Compound  Space group  Method  Remark  Highest-frequency Γ mode without LO–TO splitting [cm⁻¹]
MgScAlS4  Imma  r2SCAN  without LO-TO splitting  420